Calculated properties

* Ba2Nb2O7 (space group #4), substitutional Sc impurity at the Ba site (ScBa) (12-fold site), 1 in 8: vdW-DF-C09 (remark: doubtful) total spin moment ms of the cell 0.319 Bohr magnetons, largest local magnetic moment (spin contribution) 0.066 Bohr magnetons